Computed values

[r²SCAN] niobium vanadium carbide (NbVC) (#156), (11-20) surface plane, 4.5 Å thick film: surface energy = 3.22 J/m2
[WC] rock-salt PbSe (#225), (001) surface plane, 9.3 Å thick film: surface energy = 0.29 J/m2
[PET-OMAD-S+D3(BJ) (machine-learned potential)] zinc-blende AlP (F-43m), (110) surface, 5.8 Å film: surface energy = 1.34 J/m2
[PW91] intermetallic Ti6GaAl5 (#12), (001) surface plane, 5.9 Å thick film (remark: doubtful: it includes the strain energy of another functional's geometry): surface energy = 1.75 J/m2
[EAM (force field)] intermetallic Ta2Mo (#69), (001) surface plane, 6.8 Å thick film: surface energy = 2.14 J/m2
[LDA] intermetallic MnCo (#187), (11-20) surface plane, 8.5 Å thick film (remark: doubtful: it includes the strain energy of another functional's geometry): surface energy = 4.17 J/m2
[PBE] InGa2PAs2 (P3m1), (11-20) surface, 6.2 Å film: surface energy = 0.54 J/m2
[PBE+D3(BJ)] zinc-blende AlAs, (110) surface plane, 4.1 Å thick film: surface energy = 0.80 J/m2
[PBE] titanium oxide (Ti4O5) (#87), (100) surface plane, 9.9 Å thick film: surface energy = 1.20 J/m2
[MACE-MPA-0 (machine-learned potential)] platinum nickel silicide (PtNiSi2) (#26), (010) surface plane, 5.8 Å thick film: surface energy = 1.77 J/m2
[MACE-MPA-0 (machine-learned potential)] cubic AlN (#216), (110) surface plane, 12.4 Å thick film: surface energy = 2.18 J/m2
[vdW-DF-cx] Ga3As2Sb (P3m1), (11-20) surface, 6.2 Å film (remark: doubtful: it includes the strain energy of another functional's geometry): surface energy = 0.71 J/m2
[PBEsol] tetragonal Pt2Si, (100) surface plane, 5.9 Å thick film: surface energy = 1.79 J/m2
[LDA] AsGaPTl (#160), (11-20) surface plane, 4.1 Å thick film: surface energy = 0.54 J/m2
[MEAM (force field)] rock-salt CNb, (001) surface plane, 11.2 Å thick film: surface energy = 2.47 J/m2; vs measured: CNb (Fm-3m): mean surface energy 2.35 J/m²
[optB88-vdW] iridium telluride (IrTe2) (#12), (100) surface plane, 10.1 Å thick film: surface energy = 0.78 J/m2
[revPBE+D3(BJ)] potassium mercury antimonide (KHgSb) (#194), (11-20) surface plane, 7.2 Å thick film (remark: doubtful: it includes the strain energy of another functional's geometry): surface energy = 0.54 J/m2
[PBE] ordered MnSi0.5Ge0.5 (#4), (100) surface plane, 4.6 Å thick film: surface energy = 1.45 J/m2
[SevenNet-l3i5 (machine-learned potential)] zinc-blende TeZn, (110) surface plane, 8.6 Å thick film: surface energy = 0.22 J/m2; vs measured: surface energy 0.56 J/m² ((110) face, fracture energy, fracture experiments)
[PBEsol] rock-salt CTi (#225), (001) surface plane, 17.2 Å thick film: surface energy = 1.87 J/m2; vs measured: CTi (Fm-3m): mean surface energy 1.19 J/m² (polycrystal)
[PBEsol] intermetallic NbPt2 (#71), (010) surface plane, 4.0 Å thick film (remark: doubtful: it includes the strain energy of another functional's geometry): surface energy = 3.17 J/m2
[MACE-MPA-0 (machine-learned potential)] BaAu2PbO4 (C2/m), (010) surface, 7.6 Å film: surface energy = 0.34 J/m2
[PBE] Co2NiAl (I4/mmm), (100) surface, 7.1 Å film: surface energy = 2.19 J/m2
[PET-MAD-S 1.6 (machine-learned potential)] TaNbP2 (Imm2), (010) surface, 10.0 Å film: surface energy = 2.77 J/m2
[PBE] ordered In0.25Ga0.25Al0.5P (#160), (11-20) surface plane, 7.9 Å thick film (remark: doubtful: it includes the strain energy of another functional's geometry): surface energy = 0.73 J/m2
[MACE-MPA-0 (machine-learned potential)] intermetallic AlPb (#12), (100) surface plane, 10.6 Å thick film: surface energy = 0.38 J/m2
[PET-MAD-S 1.6 (machine-learned potential)] epsilon-NTi2, (100) surface plane, 5.0 Å thick film: surface energy = 2.83 J/m2
[LDA] Al2B3P5 (Cm), (010) surface, 6.8 Å film (remark: doubtful: it includes the strain energy of another functional's geometry): surface energy = 1.27 J/m2
[MACE-MPA-0 (machine-learned potential)] ordered Hf0.5Zr0.5Si (#26), (010) surface plane, 5.3 Å thick film: surface energy = 2.22 J/m2
[PBE] ordered Hf0.5Ti0.5GeSi (#22), (110) surface plane, 8.7 Å thick film: surface energy = 1.79 J/m2
[PBE] rock-salt CHf, (001) surface plane, 9.3 Å thick film: surface energy = 1.76 J/m2; vs measured: CHf (phase not stated): mean surface energy 1.825 J/m² (1773 K, multiphase equilibrium)
[SevenNet-l3i5 (machine-learned potential)] ordered Hf0.5Zr0.5N (#187), (11-20) surface plane, 4.8 Å thick film: surface energy = 2.19 J/m2